Computed values

optB86b-vdW gives tetragonal Nb$_{2}$VPt (P4$_{2}$/mmc) (non-spin-polarized) (remark: doubtful: it includes the strain energy of another functional's geometry) an energy relative to the ferromagnetic start of 0.91 meV per V atom. r2SCAN meta-GGA gives monoclinic Sr$_{2}$VNbO$_{6}$ (C2/m) (ferromagnetic (001) sheets with alternating magnetization) (remark: doubtful: it includes the strain energy of another functional's geometry) an energy relative to the ferromagnetic start of -105.2 meV per V atom. r2SCAN meta-GGA predicts that rhombohedral VIn$_{3}$O$_{6}$ (R3) (non-spin-polarized) (remark: doubtful: it includes the strain energy of another functional's geometry) has an energy relative to the ferromagnetic start of 1237 meV per V atom. TM gives Ta5VPt2 (P-4m2) (no spin) (remark: doubtful: it includes the strain energy of another functional's geometry) an energy relative to the ferromagnetic start of 15.64 meV per V atom. TM predicts that V2SnO6 (P-31m) (spins alternating (0001) planes) (remark: doubtful: it includes the strain energy of another functional's geometry) has an energy relative to the ferromagnetic start of 8.17 meV per V atom. HSE06 hybrid DFT predicts that SnVF5 (Immm) (no spin) (remark: doubtful: it includes the strain energy of another functional's geometry) has an energy relative to the ferromagnetic start of 1793 meV per V atom. r2SCAN meta-GGA predicts that monoclinic RbCaVI$_{2}$Cl$_{4}$ (C2) (ferromagnetic (010) sheets with alternating magnetization) (remark: doubtful: it includes the strain energy of another functional's geometry) has an energy relative to the ferromagnetic start of -0.63 meV per V atom. GAM gives VSn2S4Se2 (Cm) (no spin) (remark: doubtful: it includes the strain energy of another functional's geometry) an energy relative to the ferromagnetic start of 226.8 meV per V atom. mBEEF predicts that monoclinic CsVSe$_{2}$ (C2/c) (ferromagnetic (110) sheets with alternating magnetization) (remark: doubtful: it includes the strain energy of another functional's geometry) has an energy relative to the ferromagnetic start of 64.48 meV per V atom. DFT-LDA gives monoclinic vanadium(III) bromide (VBr$_{3}$) (C2/m) (ferromagnetic (100) sheets with alternating magnetization) (remark: doubtful: it includes the strain energy of another functional's geometry) an energy relative to the ferromagnetic start of 96.46 meV per V atom. rev-vdW-DF2 predicts that HfV2SnS8 (P2/m) (spins alternating (001) planes) (remark: doubtful: it includes the strain energy of another functional's geometry) has an energy relative to the ferromagnetic start of 6.76 meV per V atom. r2SCAN meta-GGA gives V3Se2Te4 (P3m1) (no spin) (remark: doubtful: it includes the strain energy of another functional's geometry) an energy relative to the ferromagnetic start of 216.2 meV per V atom.